{"formula": "Ta3Ni", "sg": "Pm-3n, No. 223", "xc": "DFT (PBEsol)", "lowest optical phonon at the zone centre (negative if imaginary) [cm⁻¹]": 90.81}
{"formula": "CsZnAs3O6", "sg": "R3, No. 146", "xc": "MACE-MPA-0 (machine-learned potential)", "lowest optical phonon at the zone centre (negative if imaginary) [cm⁻¹]": 36.25}
{"formula": "Ba6NiAg", "sg": "P-31c, No. 163", "xc": "DFT (PBEsol)", "lowest optical phonon at the zone centre (negative if imaginary) [cm⁻¹]": 26.00}
{"formula": "ZrNi6Ge6", "sg": "P6/mmm", "xc": "MACE-MPA-0 (machine-learned potential)", "lowest optical phonon at the zone centre (negative if imaginary) [cm⁻¹]": -34.00}